compound  case  functional  remark  E_removal (easiest site found, any ligands from the surface) [eV]
rhodium (100) surface, bare before adsorption, with 13.9 × 10¹⁴ Cl atoms/cm² adsorbed  removal of one surface atom as RhCl(g), 1.15 nm² cell  rev-vdW-DF2//r2SCAN+rVV10  not checked against measurements; a rebuilt layer, which a real surface needn't reach; an upper bound; r2SCAN+rVV10's magnetism here may be an artefact  4.52
gold (100) surface, bare before adsorption, with 5.9 × 10¹⁴ I atoms/cm² adsorbed  removal of one surface atom as Au(g), 1.34 nm² cell  r2SCAN+rVV10  not checked against measurements; an upper bound  4.13